Simulation summary

Compound  Space group  System  Method  Remark  Result
BaCuAlSi₂  I4̄m2  (100) surface plane, 8.7 Å thick film  r²SCAN  -  electronic density of states near the Fermi level (within about 0.2 eV) 0.312 states/eV per atom
Ti₃In₃Al₂  P6̄2m  -  r²SCAN+rVV10  -  mean atomic volume 18.3 Å^3/atom
NiBiTe  P3m1  (11-20) surface, 8.0 Å film  PBEsol+DMFT  -  maximum long-time d-shell magnetic moment in the paramagnetic phase 0.086 Bohr magnetons; largest equal-time local magnetic moment of any d shell 0.968 Bohr magnetons; quasiparticle mass enhancement factor m*/mb 1.223
ZrRuRhGa  F4̄3m  (110) surface plane, 6.6 Å thick film  r²SCAN  -  average nearest-neighbor distance 2.636 angstrom; slab thickness between the outermost nuclei 4.572 angstrom; shortest interatomic distance 2.572 angstrom
Ta₂Pt₉In  P4/mmm  -  optB88-vdW  -  electronic density of states near the Fermi level (within about 0.4 eV) 0.652 states/eV per atom
FeCo₄Sb₄  I4/m  -  PBEsol  -  mean atomic volume 16.7 Å^3/atom
BiSbAs2  R3m  S substituting for As (next to 3 Sb), 1 in 14  r²SCAN+D3(BJ)  -  electronic density of states near the Fermi level (within about 0.4 eV) 0.266 states/eV per atom
MgAu₆Ag  P6̄m2  Li_Au defect (site 2 of 2), substituted fraction x = 1/18  MS2  doubtful: it includes the strain energy of another functional's geometry  energy of substitution -0.84 eV
Ta₄WC₂N₃  P3m1  Cᵢ× defect, 40-atom cell, chemical potentials of the pure elements  r²SCAN  -  defect formation energy 5.39 eV
YNbAsO  P4/nmm  (100) surface plane, 9.8 Å thick film  LDA  -  electronic density of states near the Fermi level (within about 0.2 eV) 0.464 states/eV per atom
RbMg₄Sb₃  P4/mmm  V_Sb× defect (8-fold site), 32-atom cell, chemical potentials of the pure elements  SevenNet-0 (machine-learned potential)  -  defect formation energy 2.12 eV
Ti₈In  I4/mmm  (001) surface plane, 3.9 Å thick film  SG4  doubtful: it includes the strain energy of another functional's geometry  surface energy per unit area 1.77 J/m^2
Pb₄SeTe₃  Pm  Se_Te× defect (site 2 of 3), 32-atom cell, chemical potentials of the pure elements  TM  doubtful: it includes the strain energy of another functional's geometry  defect formation energy -0.18 eV
Sc5Co2Ag  Fmmm  neutral Sc-on-Co antisite, 32-atom cell, from the pure elements  HSE06  doubtful: it includes the strain energy of another functional's geometry  defect formation energy 1.66 eV
Sc₄AsSe₃  I4/mmm  P_As defect, substituted fraction x = 1/4  HSE06  -  electronic density of states near the Fermi level (within about 0.4 eV) 0.354 states/eV per atom
BaSrSe₂O₆  R3̄  Hᵢ× defect, 30 atoms/cell  HSE06  doubtful: differences from other cells or methods may come from unequal k-meshes, smearings or other settings  highest spin magnetic moment among all atomic sites 0.171 Bohr magnetons